Task: estimate the DFT (PBEsol) result for tetragonal MoV<sub>2</sub>Zn (P4/nmm, #129).
Answer: net magnetic moment μ 0.19 μB/atom

Task: estimate the DFT (r2SCAN) result for cubic Fe<sub>7</sub>Mn (Fm-3m, #225).
Answer: net magnetic moment μ 2.92 μB/atom

Task: estimate the LDA+SOC result for tetragonal MnNaSe<sub>2</sub> (I-4m2, #119).
Answer: net magnetic moment μ 1.00 μB/atom

Task: estimate the DFT-LDA result for tetragonal AuCuPdTi (I-4m2, #119).
Answer: net magnetic moment μ 0.08 μB/atom

Task: estimate the r2SCAN+D4 result for monoclinic Cl<sub>3</sub>Cu (C2/m, #12) (-3.6% uniaxial strain along [001]).
Answer: net magnetic moment μ 0.00 μB/atom

Q: What does DFT (r2SCAN) give for TiAg (Pmma)?
A: The net magnetic moment μ is 0.66 μB/atom.

Q: What does hybrid DFT (HSE06) give for MgVO3 (Cmcm) (+1.6% biaxial strain in the (100) plane, other dimensions held)?
A: The net magnetic moment μ is 0.20 μB/atom.

Q: What does r2SCAN+rVV10 give for MnCoNi2Te8 (C2/m) (remark: not the ground state)?
A: The net magnetic moment μ is 0.27 μB/atom.

Q: What does rSCAN give for trigonal Co<sub>3</sub>Fe<sub>2</sub>Si (P-3m1, #164)?
A: The net magnetic moment μ is 1.81 μB/atom.

Q: What does PBEsol+SOC give for tetragonal Cu<sub>2</sub>FePd (P4mm, #99) (+2% uniaxial strain along [100])?
A: The net magnetic moment μ is 0.76 μB/atom.

Task: estimate the DFT (r2SCAN) result for tetragonal FGdS (P4/nmm, #129).
Answer: net magnetic moment μ 2.33 μB/atom

Q: What does WC give for trigonal Al<sub>2</sub>Fe<sub>3</sub>Sn (P-3m1, #164)?
A: The net magnetic moment μ is 0.18 μB/atom.

Task: estimate the r2SCAN-L result for hexagonal FeTe (P6<sub>3</sub>/mmc, #194) (on the lattice of PdTe).
Answer: net magnetic moment μ 1.47 μB/atom

Task: estimate the HSE12s result for monoclinic ordered MnS<sub>0.75</sub>Te<sub>0.25</sub> (Cm, #8) (remark: not the ground state).
Answer: net magnetic moment μ 2.50 μB/atom

Q: What does DFT (PBEsol) give for orthorhombic Au<sub>2</sub>CoCuSn<sub>2</sub> (Immm, #71) (+1.5% uniaxial strain along [100]) (remark: not the ground state)?
A: The net magnetic moment μ is 0.15 μB/atom.

Q: What does DFT-LDA give for cubic CoTa (Pm-3m, #221) (remark: not the ground state)?
A: The net magnetic moment μ is 0.00 μB/atom.

Task: estimate the DFT (r2SCAN) result for tetragonal Co<sub>2</sub>FeGa<sub>4</sub> (I4/mmm, #139) (remark: doubtful).
Answer: net magnetic moment μ 0.03 μB/atom

Task: estimate the rev-vdW-DF2 result for monoclinic B<sub>2</sub>F<sub>8</sub>V (C2/m, #12).
Answer: net magnetic moment μ 0.27 μB/atom

Q: What does r2SCAN+rVV10 give for 2H-S<sub>2</sub>V?
A: The net magnetic moment μ is 0.32 μB/atom.

Q: What does TASK give for orthorhombic IrMnRhTa (Pmmm, #47)?
A: The net magnetic moment μ is 0.90 μB/atom.

Task: estimate the hybrid DFT (HSE06) result for rhombohedral Cu<sub>3</sub>VY<sub>2</sub> (R-3m, #166) (on the lattice of Y2VIr3).
Answer: net magnetic moment μ 0.66 μB/atom

Q: What does PBEsol+U give for orthorhombic Cu<sub>3</sub>O<sub>4</sub>Sr (Cmmm, #65) (-0.5% uniaxial strain along [010]) (remark: doubtful)?
A: The net magnetic moment μ is 0.12 μB/atom.

Task: estimate the B1WC result for wolframite NiO<sub>4</sub>W (+0.75% biaxial strain in the (010) plane) (remark: not the ground state).
Answer: net magnetic moment μ 0.33 μB/atom

Task: estimate the HSEsol result for MnNi2 (Fd-3m) (remark: not the ground state).
Answer: net magnetic moment μ 1.87 μB/atom